{"formula": "CdCuO2", "sg": "I-42d", "xc": "HSE", "computed energy band gap [eV]": 0.0}
{"formula": "Lu2Ni2Al", "sg": "Immm", "xc": "HISS", "computed energy band gap [eV]": 0.0}
{"formula": "BaTa2P2", "sg": "I4/mmm", "case": "with the lattice vectors of BaV2P2", "xc": "GGA-PBEsol", "computed energy band gap [eV]": 0.0}
{"formula": "Na5NCl2", "sg": "R-3m", "xc": "HSE", "computed energy band gap [eV]": 0.5}